First-principles data

HSE06 (relaxed in HSE06) run on interstitial hydrogen in amorphous indium gallium magnesium oxide (In:Ga:Mg = 1:1:1), mean over sites (remark: a learned potential made the glass; not checked against measurements; some of its traps are shallow in r2SCAN, and may ionise in a larger cell) finished: energy of a hydroxyl with two nearby trapped electrons relative to the hydride in charge state -1 = -0.51 eV